Calculated properties

Calculations on TiPt2S3Se3 (space group Cm) with HSE06+D3(BJ) yield a calculated E_gap of 1.13 eV.
Calculations on Nb2CSb MAX phase (space group P63/mmc) with PBEsol yield a formation enthalpy of -0.50 eV atom⁻¹.